DFT results

Compound, Space group, Method, Result
tetragonal BaIr2P2, I4/mmm, DFT-r2SCAN, flat-surface solar absorptance 56 %; plasmonic quality factor −ε_1/ε_2 at 532 nm 0.00; R(532 nm) 36 %; light transmittance τ_v of a layer of thickness 10 nm under daylight illumination 40 %; variation of reflectance R with polarisation at 532 nm 14 points; median-to-maximum ratio of the plasma frequencies along the three principal axes 1
CsCl-type CaPd, Pm-3m, DFT-r2SCAN, flat-surface solar absorptance 31 %; plasmonic quality factor −ε_1/ε_2 at 633 nm 1.54; R(633 nm) 75 %; light transmittance τ_v of a layer of thickness 10 nm under daylight illumination 50 %; variation of reflectance R with polarisation at 633 nm 0 points; median-to-maximum ratio of the plasma frequencies along the three principal axes 1
trigonal Al5CuZr3, P-3m1, DFT-r2SCAN, flat-surface solar absorptance 45 %; plasmonic quality factor −ε_1/ε_2 at 300 nm 0.00; R(300 nm) 45 %; light transmittance τ_v of a layer of thickness 10 nm under daylight illumination 20 %; variation of reflectance R with polarisation at 300 nm 1 points; median-to-maximum ratio of the plasma frequencies along the three principal axes 1
orthorhombic PdSn4, Ccce, DFT-r2SCAN, flat-surface solar absorptance 28 %; plasmonic quality factor −ε_1/ε_2 at 532 nm 0.64; R(532 nm) 72 %; light transmittance τ_v of a layer of thickness 10 nm under daylight illumination 12 %; variation of reflectance R with polarisation at 532 nm 8 points; median-to-maximum ratio of the plasma frequencies along the three principal axes 0.99